VHfS4 in P-6m2 (antiferromagnetic order between adjacent (0001) planes) was studied in vdW-DF-C09, where its magnetic moment equals 0.0 Bohr magnetons per atom.